Computed values

1. MnCuGa, slab model of the (11$\bar{2}$0) surface, ~8 Å thick, outermost Cu replaced by Ag: HSE06 net magnetic moment 1.32 μB/atom